Formula, Symmetry, System, Method, Remark, EA [eV], experimental value
monoclinic HfSSe, Cm, "free-standing 2D crystal, 1-layer", PBE, -, 5.1, -
CuPt-ordered In₂AsSb, -, "(112̄0)-oriented surface, slab thickness = 6.7 Å", r²SCAN+D3(BJ), -, 4.4, -
rhombohedral HgZnSe₂, R3m, "(112̄0)-oriented surface, slab thickness = 6.3 Å", PBE, -, 4.4, -
monoclinic InAlPAs, Pm, "(010)-oriented surface, slab thickness = 6.1 Å", PBE0@PBE, -, 4.3, -
Ga4Se3S, Cm, "sheet, 1 layer", r²SCAN+D3(BJ), doubtful, 3.6, -
α-quartz silica, P3₁21, "(0001)-oriented surface, slab thickness = 7.4 Å", PBEsol+D3(BJ), -, 5.1, "SiO2 (amorphous): electron affinity 0.9 eV (300 K, approximate)"
tetragonal Na₂CdSnS₄, I4̄2m, "(001)-oriented surface, slab thickness = 9.9 Å", HSE06@PBE, -, 5.5, -
monoclinic Ge₂AsP, Cm, "free-standing 2D crystal, 1-layer", PBE+D3(BJ), doubtful, 3.8, -